Task: estimate the r2SCAN result for orthorhombic In2Al2NAs3 (No. 65).
Answer: electronic density of states near the Fermi level (within about 0.2 eV) 0.345 states/eV per atom